Q: What does DFT-PBEsol give for WVGeSi₃ (space group Amm2)?
A: The DOS within ~0.2 eV of EF is 0.337 states/eV per atom, the VRH shear modulus G is 160.1 GPa, the Hill-averaged Young's modulus is 378.5 GPa, the Drude plasma energy ħω_p averaged over directions is 3.706 eV, the directionally averaged resistivity–mean free path product is 16.94 10⁻¹⁶ Ω m² and the Poisson's ratio νH in the Hill approximation is 0.182.

Q: What does DFT-r2SCAN give for Mo4W5 (space group P-3m1) (on the lattice of Ta4W5)?
A: The DOS within ~0.2 eV of EF is 0.498 states/eV per atom.

Task: estimate the DFT (LDA) result for Al₂B (space group P3̄m1).
Answer: DOS within ~0.2 eV of EF 0.265 states/eV per atom

Task: estimate the HSEsol result for SrHg₃Ga (space group I4mm) (uniaxially strained by +0.75% along [100]).
Answer: DOS within ~0.2 eV of EF 0.364 states/eV per atom, elastic strain energy 0.280 meV atom⁻¹ and σ (uniaxial, tension positive) 0.485 GPa

Q: What does DFT-r2SCAN give for GeSi₃C₆ (space group Cm) (at 5 GPa)?
A: The DOS within ~0.2 eV of EF is 0.140 states/eV per atom.

Q: What does DFT (LDA) give for Zr₄SnC₂As (space group P6̄m2) (remark: doubtful: the average over energy may be far from the value at the Fermi level itself, and can even change the other way)?
A: The DOS within ~0.2 eV of EF is 0.288 states/eV per atom.

Q: What does TM give for B2 PdIn?
A: The DOS within ~0.2 eV of EF is 0.325 states/eV per atom and the average band velocity magnitude at EF is 10.56 10⁵ m/s.

Q: What does N12 give for hafnium lead carbide (Hf₂PbC) (space group P6₃/mmc) (+1.5% biaxial strain parallel to (0001))?
A: The DOS within ~0.2 eV of EF is 0.374 states/eV per atom, the elastic strain energy is 6.665 meV atom⁻¹ and the direction-averaged in-plane stress σip (positive for tension) is 4.323 GPa.

Task: estimate the DFT-r2SCAN result for TaCo₂As₂ (space group P3̄m1) (same cell size and shape as TaCo₂P₂).
Answer: DOS within ~0.2 eV of EF 0.479 states/eV per atom

Q: What does DFT-PBEsol give for Mg₂ScZrAu₂Ag₂ (space group P4̄m2)?
A: The DOS within ~0.2 eV of EF is 0.582 states/eV per atom, the VRH shear modulus G is 34.33 GPa, the Hill-averaged Young's modulus is 92.88 GPa, the elastic tensor component C11 is 171.4 GPa, the elastic tensor component C12 is 49.83 GPa and the elastic tensor component C13 is 92.45 GPa.

Q: What does DFT-r2SCAN give for Sc₂InAlC (space group P4/mmm)?
A: The DOS within ~0.2 eV of EF is 0.156 states/eV per atom, the Drude plasma energy ħω_p averaged over directions is 2.274 eV, the ωp (basal plane) is 2.268 eV, the free-carrier plasma energy in the c direction is 2.284 eV, the directionally averaged resistivity–mean free path product is 53.97 10⁻¹⁶ Ω m² and the basal-plane ρλ is 56.39 10⁻¹⁶ Ω m².

Q: What does DFT-r2SCAN give for FeRuRhGe (space group F4̄3m)?
A: The DOS within ~0.2 eV of EF is 0.530 states/eV per atom, the average band velocity magnitude at EF is 2.727 10⁵ m/s, the electron spin polarization in an energy window around EF is -45.31 % and the maximum local spin moment is 3.295 Bohr magnetons.